Simulation summary

Crystal	Symmetry	Case	Theory	Result
FrScSe2	P63/mmc	-	DFT (PBEsol)	static k value 16.3
SnAg2BaS2Se2	C2, monoclinic	+1% biaxial strain in the (001) plane	r2SCAN meta-GGA	computed lowest direct band-gap energy E_dir 1.035 eV
CuTi2ZrO	I4/mcm, tetragonal	-	r2SCAN meta-GGA	formation energy -1.23 eV atom⁻¹
PbSn2SiO8	Cmm2, orthorhombic	on the lattice of Sn2GeSiO8	HSE06 hybrid DFT	computed band gap E_g 3.38 eV
FeSr2O2F2	I4/mmm, tetragonal	-3.6% uniaxial strain along [110]	r2SCAN meta-GGA	lowest zone-centre optic mode frequency (negative when imaginary) 121.8 cm^-1
TaCsF6	Fm-3m, cubic	-	r2SCAN meta-GGA	ρ 2.973 g/cm^3; average nearest-neighbor distance 2.046 Å; a 9.851 Å
Cu2GeS2Te	Imm2, orthorhombic	-	PBEsol+D3(BJ)	formation energy -0.20 eV atom⁻¹
ZnAgCsTe2	I-4m2, tetragonal	-	HSEsol	computed band gap E_g 1.43 eV
4H-Ge	P63/mmc	-2.4% uniaxial strain along [11-20]	GFN1-xTB (tight binding)	elastic strain energy 4.207 meV per atom; uniaxial stress (tension positive) -2.373 GPa
Al2MgSe2S2	P2, monoclinic	-	r2SCAN meta-GGA	effective mass of electrons 0.29 m_e
Zn3Ti2Hf	P-3m1, trigonal	-	DFT (PBEsol)	formation energy -0.20 eV atom⁻¹
B3NP2	Imm2	+3.6% uniaxial strain along [001], other dimensions held	evGW@r2SCAN	computed band gap E_g 1.82 eV